DFT results

Compound	Space group	System	Functional	Remark	Total spin moment ms of the cell [Bohr magnetons]	Maximum site-projected spin moment [Bohr magnetons]
InO4Ta	Cmmm, no. 65	Si dopant on an In site, under +2% of biaxial strain in the (100) plane ({110} on the underlying tetragonal axes), 1 in 4	mBJ	-	1	0.424
half-Heusler BiCoZr	-	Fe dopant on a Co site, 25% Fe	DFT (PBEsol)	-	1	1.166
Ga2InO6Sc	P-3m1, no. 164	neutral vacancy on the Ga sublattice, 30-atom cell	DFT (PBE)	-	2.996	0.443
InGa3Sb3As	Amm2	neutral Sb vacancy (next to 2 Ga and 2 In), 32-atom cell	r²SCAN+D3(BJ)-ATM	doubtful	0.000	0.000
Mo3S6Se2W	P-6m2, no. 187	neutral S on the Mo site (site 2 of 2), 36-atom cell	DFT-LDA	-	0.002	0.001
Mo2S5Se3W2	Cm, no. 8	In dopant on a Mo site (next to 5 S and 1 Se), 1 in 4	revTPSS	doubtful	0.004	0.002
CdMgO3Zn	P3m1, no. 156	Cu dopant on a Zn site, 1 in 4	PBE+U	-	1	0.669
LiI	P63mc	Te substituting for I, 1 in 18	DFT (PBEsol)	-	1	0.399
Ge8Si5Sn3	P1, no. 1	neutral vacancy on the Sn sublattice (site 2 of 3), 32-atom cell	DFT (PBEsol)	doubtful	0.111	0.018
GeO8Si3	C2, no. 5	B dopant on a Si site (site 1 of 2), 1 in 6	r2SCAN meta-GGA	-	1	0.249
AlGa2N3	P3m1, no. 156	C dopant on a N site (site 5 of 6), 5.56% C	PBE+D3(BJ)	doubtful	0.000	0.000
O4Sb2Zn	P42/mbc, no. 135	Al dopant on a Zn site, 1 in 4	PBE+D3(BJ)+U	doubtful	0.001	0.000
NV	P63/mmc, no. 194	neutral vacancy on the vanadium sublattice (site 2 of 2), 32-atom cell	DFT (PBE)	doubtful	1.27	0.313
rutile TiO2	P42/mnm	P substituting for O, 1 in 16	DFT (PBEsol)	-	1	0.329
In3N7Sc4	C2/m, no. 12	neutral vacancy on the In sublattice (site 2 of 2), 28-atom cell	r²SCAN+rVV10	doubtful: the moment doesn't fit the electron count, so bands are partly filled on this k-mesh	2.84	0.330
S3SeSn2	P3m1, no. 156	P dopant on a S site (site 3 of 3), 1 in 12	PBE+D3(BJ)	doubtful: the moment doesn't fit the electron count, so bands are partly filled on this k-mesh	0.866	0.103
HfSn3O8	P2/m	N substituting for O (site 3 of 4), 6.25% N	DFT (PBE)	-	1	0.713
Li2CdMn3O8	R-3m	neutral Mn interstitial, 28-atom cell	r2SCAN meta-GGA	-	25	4.129
Ba2HfO6Zr	P4/mmm, no. 123	F dopant on an O site (next to 2 Zr), 1 in 18	DFT (PBE)	doubtful	0.221	0.043
BGaP2	R3m, no. 160	neutral vacancy on the P sublattice (next to 3 B and 1 Ga), under +1% of biaxial strain in the (0001) plane ({111} on the underlying cubic axes), 28-atom cell	DFT (PBEsol)	doubtful	0.000	0.000
Mg2STe	P3m1, no. 156	neutral native Mg interstitial, 32-atom cell	DFT-LDA	doubtful	0.218	0.149
Cr3GeNa3O8	P2/m, no. 10	neutral H interstitial, 30-atom cell	DFT (PBE)	-	5	3.611
GaAl5N6	R3	C substituting for N (site 4 of 4), 4.17% C	mBJ	-	1	0.340
InGaSeTe	P3m1	N substituting for Se (next to 3 In), 1 in 8	PBE+D3(BJ)	doubtful	0.334	0.059
F6K2MgZn	Fm-3m, no. 225	Tl dopant on a Mg site, 14.3% Tl	HSEsol	-	1	0.210
AlN4Sc3	P-43m, no. 215	neutral vacancy on the N sublattice, 32-atom cell	revTPSS	doubtful	0.398	0.037
BiSb3Se2Te4	Cm	neutral Bi-on-Se antisite (6-fold site), 30-atom cell	PBEsol0	doubtful	0.000	0.000
B20 CoSi	P213	Zn substituting for Co, 1 in 16	r2SCAN meta-GGA	doubtful: the moment doesn't fit the electron count, so bands are partly filled on this k-mesh	0.545	0.069
Al4AsP3	R3m, no. 160	Te dopant on a P site (site 4 of 6), 5.56% Te	PBE+D3	doubtful: the moment doesn't fit the electron count, so bands are partly filled on this k-mesh	0.555	0.103
CaO	I4/mmm	neutral Li interstitial, under +3% of biaxial strain in the (001) plane, 32-atom cell	PBEsol+D3(BJ)	doubtful	0.183	0.006
rutile ZnF2	P42/mnm	Ag substituting for Zn, under +1.6% of biaxial strain in the (001) plane, 12.5% Ag	DFT (PBE)	-	1	0.534
Ge3Si	P3m1, no. 156	neutral vacancy on the Ge sublattice (site 3 of 6), 32-atom cell	DFT (PBE)	doubtful: the moment doesn't fit the electron count, so bands are partly filled on this k-mesh	0.555	0.032